* La₂ScAg₃ (P4/mmm), on the lattice of Ca2ScAg3: HSEsol D(E) averaged from about 0.2 eV below to about 0.2 eV above EF 0.672 states/eV per atom
* ordered Sn₀.₃₇₅Si₀.₁₂₅Ge₀.₅ (Cm), -1.5% uniaxial strain along [001]: AM05 D(E) averaged from about 0.2 eV below to about 0.2 eV above EF 0.103 states/eV per atom
* ZrVS3Te (P3m1): r²SCAN+rVV10+SOC D(E) averaged from about 0.2 eV below to about 0.2 eV above EF 0.521 states/eV per atom, highest spin magnetic moment among all atomic sites 1.442 μB, largest orbital moment magnitude on any atom 0.032 μB
* SrAg₄ (I4/mmm): HSE06 D(E) averaged from about 0.2 eV below to about 0.2 eV above EF 0.288 states/eV per atom
* AlB2-type CaSi₂ (P6/mmm), at 5 GPa: BLYP D(E) averaged from about 0.2 eV below to about 0.2 eV above EF 0.536 states/eV per atom, average electron speed at the Fermi level 6.316 10⁵ m/s
* YNi4Cu (F-43m): TM D(E) averaged from about 0.2 eV below to about 0.2 eV above EF 1.062 states/eV per atom
* Ta3CN2 (P-62m): r2SCAN D(E) averaged from about 0.2 eV below to about 0.2 eV above EF 0.459 states/eV per atom, unscreened plasma energy averaged over polarisation directions 4.170 eV, ωp (basal plane) 4.691 eV, c-axis Drude plasma frequency 2.856 eV, orientation-averaged ρλ product 11.86 10⁻¹⁶ Ω m², (ρλ)_ab 9.469 10⁻¹⁶ Ω m²
* LaRu₂Si₂N (I4/mmm), +3% uniaxial strain along [110]: optB88-vdW D(E) averaged from about 0.2 eV below to about 0.2 eV above EF 0.230 states/eV per atom, E_strain 7.559 meV per atom, σ_uniaxial (tensile > 0) 5.084 GPa
* PtAg₂Cu₃ (P2/m): r²SCAN+rVV10 D(E) averaged from about 0.2 eV below to about 0.2 eV above EF 0.299 states/eV per atom
* Sr₂BaAl (P4mm): r2SCAN D(E) averaged from about 0.2 eV below to about 0.2 eV above EF 0.777 states/eV per atom, average electron speed at the Fermi level 3.145 10⁵ m/s
* MnRh₂Al₃ (P4/mmm): PBEsol+SOC D(E) averaged from about 0.2 eV below to about 0.2 eV above EF 0.354 states/eV per atom, highest spin magnetic moment among all atomic sites 2.275 μB, largest orbital moment magnitude on any atom 0.036 μB
* ZrTa2TiSi2 (Cm): r²SCAN+SOC D(E) averaged from about 0.2 eV below to about 0.2 eV above EF 0.565 states/eV per atom
* Sb4S5Te (C2/m): r²SCAN+SOC D(E) averaged from about 0.2 eV below to about 0.2 eV above EF 0.037 states/eV per atom
* CrNi₅ (P4/mmm): r2SCAN D(E) averaged from about 0.2 eV below to about 0.2 eV above EF 1.147 states/eV per atom, spin polarization near EF -37.83 %, highest spin magnetic moment among all atomic sites 0.825 μB
* TaAgNiCu (I-4m2), on the lattice of TaRhNiCu: r²SCAN-L D(E) averaged from about 0.2 eV below to about 0.2 eV above EF 0.837 states/eV per atom, average electron speed at the Fermi level 2.152 10⁵ m/s, spin polarization near EF -8.65 %, highest spin magnetic moment among all atomic sites 0.150 μB
* Zn₄OTe₃ (P-43m): r²SCAN+SOC (remark: doubtful) D(E) averaged from about 0.2 eV below to about 0.2 eV above EF 0.143 states/eV per atom
* TbCo₂B₂ (I4/mmm): r2SCAN (remark: not the ground state) D(E) averaged from about 0.2 eV below to about 0.2 eV above EF 0.979 states/eV per atom, spin polarization near EF -66.36 %, highest spin magnetic moment among all atomic sites 6.082 μB
* Mg3Y2Sc (P4/mmm): optB88-vdW D(E) averaged from about 0.2 eV below to about 0.2 eV above EF 1.298 states/eV per atom
* VMoSe₃Te (P3m1), on the lattice of TaMoSe3Te: PBEsol+SOC D(E) averaged from about 0.2 eV below to about 0.2 eV above EF 0.322 states/eV per atom, highest spin magnetic moment among all atomic sites 0.893 μB, largest orbital moment magnitude on any atom 0.009 μB
* W₂TiCr₃ (Amm2): r2SCAN D(E) averaged from about 0.2 eV below to about 0.2 eV above EF 0.534 states/eV per atom
* ZrNi5 (Cmmm), +0.8% uniaxial strain along [010]: r²SCAN+SOC D(E) averaged from about 0.2 eV below to about 0.2 eV above EF 0.997 states/eV per atom, E_strain 0.337 meV per atom, σ_uniaxial (tensile > 0) 0.987 GPa
* Ta2MoPt (Fm-3m): HSE06 D(E) averaged from about 0.2 eV below to about 0.2 eV above EF 0.826 states/eV per atom, average electron speed at the Fermi level 4.371 10⁵ m/s
* ScPtPdIn (F-43m), -3.6% biaxial strain in the (111) plane: WC D(E) averaged from about 0.2 eV below to about 0.2 eV above EF 0.466 states/eV per atom, average electron speed at the Fermi level 6.650 10⁵ m/s
* YAl₂ (P6/mmm), +1% biaxial strain in the (0001) plane: HSE06 D(E) averaged from about 0.2 eV below to about 0.2 eV above EF 0.337 states/eV per atom, average electron speed at the Fermi level 6.959 10⁵ m/s, mean in-plane stress σ∥ (positive = tensile) 1.909 GPa
* Y2IrCuC (P4/mmm): r2SCAN D(E) averaged from about 0.2 eV below to about 0.2 eV above EF 0.282 states/eV per atom, unscreened plasma energy averaged over polarisation directions 3.965 eV, ωp (basal plane) 3.858 eV, c-axis Drude plasma frequency 4.172 eV, orientation-averaged ρλ product 20.47 10⁻¹⁶ Ω m², (ρλ)_ab 22.04 10⁻¹⁶ Ω m²
* Nb₃W₅ (C2): PBEsol D(E) averaged from about 0.2 eV below to about 0.2 eV above EF 0.461 states/eV per atom, shear modulus (VRH average) 110.6 GPa, Young's modulus (Voigt–Reuss–Hill average) 291.6 GPa, Poisson's ratio (Voigt–Reuss–Hill average) 0.318, isotropic aggregate VP 5.209 km/s, polycrystalline transverse sound velocity 2.688 km/s
* RuO2 (P42/mnm), +2% biaxial strain in the (110) plane: optB88-vdW D(E) averaged from about 0.2 eV below to about 0.2 eV above EF 0.594 states/eV per atom
* VIr₃ (P6₃/mmc): HSEsol (remark: doubtful) D(E) averaged from about 0.2 eV below to about 0.2 eV above EF 0.300 states/eV per atom
* PtPd₂ (P-3m1), +2% biaxial strain in the (0001) plane: SCAN D(E) averaged from about 0.2 eV below to about 0.2 eV above EF 1.764 states/eV per atom, average electron speed at the Fermi level 3.218 10⁵ m/s, E_strain 10.88 meV per atom, mean in-plane stress σ∥ (positive = tensile) 5.788 GPa
* V₂CSn MAX phase: MS1 D(E) averaged from about 0.2 eV below to about 0.2 eV above EF 0.709 states/eV per atom
* TiNbSiC (P6₃mc): HSE06 D(E) averaged from about 0.2 eV below to about 0.2 eV above EF 0.326 states/eV per atom
* Hf2Ti2C3 (I4/mmm), on the lattice of Hf2Mo2C3: PBEsol D(E) averaged from about 0.2 eV below to about 0.2 eV above EF 0.424 states/eV per atom